Computed values

PBEsol on HSE06 bands + SOC run on wurtzite GaN (P63mc) finished: hole mobility at 300 K (in the basal plane) = 67.77 cm²/(V s), hole mobility at 300 K (along c) = 53.64 cm²/(V s), hole mobility at 300 K (along the stress) = 67.77 cm²/(V s), hole mobility at 300 K (across the stress, on average) = 60.70 cm²/(V s); vs measured: hole mobility 30 cm²/(V s) (wurtzite, 300 K), hole mobility 30 cm²/(V s) (wurtzite), hole mobility 30 cm²/(V s) (wurtzite, highest value)